Computed values

## glassy InGaZnO4, O atom (bonded to 2 In, 1 Ga and 1 Zn; 3.52 Å from the defect) at an O vacancy holding two H (charge +2; as one H on metal and a hydroxyl; the missing O was bonded to 2 Ga and 1 Zn; nearest metals Ga at 2.0 Å, Zn at 2.1 Å, Ga at 2.5 Å, Ga at 3.1 Å and In at 3.4 Å)
HSE06 on r2SCAN geometries results
remark: such values missed their lab check; a learned potential made the glass
¹⁷O quadrupolar coupling constant C_Q: 2.72 MHz